First-principles data

According to WC, Sn substituting for Ga (next to 8 Ga and 4 Hf) in HfZrGa6 (P4/mmm) (1 in 24) has a density of states within about 0.4 eV of the Fermi level of 0.445 states/eV per atom.
According to DFT (PBEsol), Na_La in La2Cu2O5 (Pbam) (1/8 substitution) (remark: doubtful) has a substitution energy of 4.9 eV.
According to HSE06 hybrid DFT, KNa2YBr6 (R3) has a formation energy of -2.0 eV per atom.
At the MACE-MPA-0 (machine-learned potential) level, the (11-20) surface of KBiTe2 (R-3m) (9.0 Å film) shows a surface energy of 0.3 J/m².
According to PET-OMat-S (machine-learned potential), neutral S_i in Ta3WS7Se (Cm) (36-atom supercell, referenced to the pure elements) (remark: doubtful: it includes the strain energy of another functional's geometry) has a formation energy of 2.1 eV.
According to PET-OMat-S (machine-learned potential), FeCo3Ni2 (C2/m) (remark: without LO-TO splitting) has a highest zone-center phonon frequency of 275 cm⁻¹.
At the sX-LDA level, neutral Vac_P (3-fold site) in CaP4 (P21/c) (periodic cell with 30 atoms) shows a theoretical widest gap near the Fermi level of 0.694 eV, a theoretical gap between filled and empty levels of 0.694 eV, a net spin moment of the cell of 1 μB and a largest spin moment on one atom of 0.269 μB.
At the DFT (PBEsol) level, the (100) surface plane of ordered In0.2Ga0.4Al0.4P (I-4m2) (t_film = 5.9 Å) shows a mean distance to the nearest neighbour of 2.370 Å, a distance between the film's outermost nuclei of 4.498 Å and a shortest distance between two atoms of 2.330 Å.